Calculated properties

crystal; symmetry; system; method; ionization energy [eV]; lab value
Na2Cr2O7; P-1; (001) surface, ending in Na over Na and 3 O, from the bulk band edges; HSE06; 7.79; -
51R-SiC; R3m; (01-12) surface, ending in half a plane of Si2C2 over Si2C2 and Si3C3, from the bulk band edges; r2SCAN; 5.81; SiC (cubic, F-43m): ionisation energy = 7 eV (photoemission threshold)